Simulation summary

AuAg4Sn in C2/m, monoclinic | BEEF-vdW | DOS within ~0.2 eV of EF: 0.280 states/eV per atom
ordered Sc0.25In0.25Al0.5N in R-3m, rhombohedral, at 10 GPa | DD-RSH-CAM | calculated Eg (direct): 4.100 eV